Computed values

Formula, Symmetry, Method, Remark, Theoretical band gap [eV], experiment
hexagonal Li11Mg2N5, "P6_3/mmc, No. 194", r²SCAN, -, 2.38, -
tetragonal MgCoGa2, "I4/mmm, No. 139", r²SCAN, -, 0.00, -
Dy15H4O15F11, Cm, HSE, 4f levels left out, 4.97, -
cubic cadmium pyrotantalate (Cd2Ta2O7), "Fd-3m, No. 227", r²SCAN, -, 2.63, band gap = 3.35 eV
Zn8Be24PdTe31, R3m, r²SCAN, -, 1.87, -
tetragonal ZnAl2SnAs4, "I-4, No. 82", r2SCAN+rVV10, -, 1.16, -
As2Te2S, R-3m, HSE, -, 1.02, -
tetragonal AgCuInGaS4, "I-4, No. 82", HSE, -, 1.63, -
tetragonal SrCe2O2, "I4/mmm, No. 139", HSE, -, 0.00, -
rhombohedral Y4O4(O2)F2, "R-3m, No. 166", HSE, -, 5.03, -
orthorhombic ScAsS, "Pnma, No. 62", r2SCANh, -, 0.55, -
triclinic Nb3VO6(SO4)4, "P1, No. 1", HSE, -, 2.88, -
ZrVReO8, P21, HSE, -, 3.12, -
B1 lead sulphide, -, HSE, -, 0.86, band gap = 0.41 eV (bulk)
ZnS2, Pa-3, DD-r2SCANH with spin-orbit coupling, -, 2.68, band gap = 2.7 eV
cubic Mg4Zn2Ni3O9, "Fm-3m, No. 225", HSE, -, 4.41, -
K4Li3Tl2Ga3F18, Immm, DD-r2SCANH with spin-orbit coupling, -, 8.14, -
orthorhombic lead pyrotantalate (Pb2Ta2O7), "Cmc2_1, No. 36", HSE, -, 3.94, -
tetragonal CuAlSi2P4, "P-42m, No. 111", HSE, -, 1.22, -
beta-RbNdMo2O8, -, HSE, 4f levels left out, 5.13, -
trigonal TlGa11Sb12, "P3m1, No. 156", HSE, -, 0.60, -
scheelite lithium yttrium fluoride, -, DD-r2SCANH with spin-orbit coupling, -, 13.65, band gap = 10.5 eV
tetragonal CaAg2V4O12, "P4/nbm, No. 125", r2SCANh, -, 2.93, -
monoclinic LiSr3GaAs2S2, "P2/m, No. 10", HSE, -, 1.20, -